DFT results

C₂NbSc (R-3m), with the lattice vectors of TiNbC₂ by AM05 => calculated band gap 0.0 eV
AuSn₂Zr (P4/mmm), with the lattice vectors of ZrAuGe₂ by DFT (r2SCAN) => calculated band gap 0.0 eV
O₆Ta₃Zr (R-3) by DSH => calculated band gap 2.4 eV
Mg₃S₂SeTe₃Zn₃ (Cm), -2% [010] uniaxial strain by N12-SX => calculated band gap 2.5 eV
In₃MgNi₂Rh₂ (Fmmm) by WC => calculated band gap 0.0 eV
vanadium disilicide (Fddd) by r2SCAN+rVV10 => calculated band gap 0.0 eV [experiment: VSi2 (P6222): band gap 0 eV (a metal, no gap)]
Cd₂HgSSe₂ (P3m1) by HSE03 => calculated band gap 0.7 eV
chalcopyrite AgGaSe2 (I-42d), at 1.5 GPa by hybrid DFT (HSE06) => calculated band gap 1.5 eV [experiment: AgGaSe2 (chalcopyrite, I-42d) at ambient pressure: band gap 1.74 eV (direct)]
F₆NO₂Os (Cmmm), under an applied pressure of 6 GPa by M06-2X => calculated band gap 7.3 eV
Ca₃STe₂ (P-3m1), with the lattice vectors of Sr₃STe₂ by optB88-vdW => calculated band gap 2.0 eV
yttrium pentaphosphide (P2₁/m), -1.6% [010] uniaxial strain by DFT (PBEsol) => calculated band gap 0.0 eV
ordered Si₀.₅Ge₀.₅ (Imm2), (001) biaxial strain, ε∥ = -2.4%, ε⊥ = 0 by GW (G₀W₀@r2SCAN) => calculated band gap 0.6 eV [experiment: Si0.5Ge0.5 (alloy, amorphous): optical gap 1.45 eV (film, hydrogenated a-Si,Ge:H, about 50 at.% Ge, glow discharge, Tauc plot)]
ThCr2Si2-type As₂LaPd₂, with the lattice vectors of CaPd₂As₂ by DFT (r2SCAN) => calculated band gap 0.0 eV [experiment: unstrained As2LaPd2 (ThCr2Si2 type, collapsed tetragonal, I4/mmm): band gap 0 eV (a metal, no gap)]
Ag₂Al₃ (I4/mmm), with the lattice vectors of Ru₂Al₃ by HISS => calculated band gap 0.0 eV
Ag₂Ba₃CuO₆ (C2/m) by DFT (r2SCAN) => calculated band gap 0.0 eV
Cu2SnS3 (Imm2) by LDA+U => calculated band gap 0.0 eV